Computed values

## Ti6C4As (Cmcm)
r²SCAN results
mass per unit volume: 5.21 g cm⁻³
signed distance to the hull of all other phases (positive above): -24 meV per atom
atomisation energy per atom: 6.61 eV/atom
DOS at E_F: 0.22 per eV per atom

## Ga2PbTe (I-42d)
HSE06+D3 results
mass per unit volume: 6.57 g cm⁻³
signed distance to the hull of all other phases (positive above): 201 meV per atom

## delta-chromium
r²SCAN results
mass per unit volume: 7.54 g cm⁻³
signed distance to the hull of all other phases (positive above): 355 meV per atom
atomisation energy per atom: 3.13 eV/atom
DOS at E_F: 0.46 per eV per atom
measured: density = 7.152 g/cm³ (Cr3Si type); Cr (Im-3m): cohesive energy = 4.11 eV per atom (sublimation energy)

## orthorhombic ZrMo2O8 (zirconium molybdate) (Pmn21)
r²SCAN results
mass per unit volume: 3.42 g cm⁻³
signed distance to the hull of all other phases (positive above): 8 meV per atom
atomisation energy per atom: 6.13 eV/atom
measured: ZrMo2O8 (phase not stated): density = 3.9 g/cm³

## orthorhombic CoNdSi2 (Cmcm)
r²SCAN results
mass per unit volume: 6.29 g cm⁻³
signed distance to the hull of all other phases (positive above): -19 meV per atom
DOS at E_F: 0.47 per eV per atom

## ferroelectric LiNbO3 (R3c)
r²SCAN results
mass per unit volume: 4.64 g cm⁻³
signed distance to the hull of all other phases (positive above): -27 meV per atom
atomisation energy per atom: 6.10 eV/atom
measured: density = 4.628 g/cm³ (ilmenite, single crystal)

## rhombohedral InYSe3 (R3m)
r2SCAN+rVV10 results
mass per unit volume: 5.12 g cm⁻³
signed distance to the hull of all other phases (positive above): 26 meV per atom
atomisation energy per atom: 4.43 eV/atom

## Th4Ge3S (I4/mmm)
r2SCAN+rVV10 results
mass per unit volume: 9.07 g cm⁻³
signed distance to the hull of all other phases (positive above): -4 meV per atom
atomisation energy per atom: 6.28 eV/atom
DOS at E_F: 0.42 per eV per atom